MS-PBEl predicts that Hf1 S2 Ta1 Te2 [P3m1, trigonal] (remark: doubtful: it includes the strain energy of another functional's geometry) has an E_form of -0.85 eV per atom.
DFT-PBEsol predicts that MgYNi2 [P63/mmc] has an E_form of -0.28 eV per atom.
DFT-HSE06 predicts that VSi (vanadium silicide) [P213, cubic] has an E_form of -0.52 eV per atom.
DFT-r2SCAN gives Sc2FeAl4Ge2 (scandium iron aluminum germanide) [I4/mmm, tetragonal] an E_form of -0.53 eV per atom.